Calculated properties

Zn$_{3}$O$_{2}$S (Imm2), pressure: 3 GPa by DFT-PBE → cell parameter a 3.446 Å, lattice parameter b 10.34 Å, unit cell dimension c 4.764 Å, calculated density 5.089 g/cm^3, avg. NN distance r$_{NN}$ 2.042 Å, min. Zn–1NN distance 1.992 Å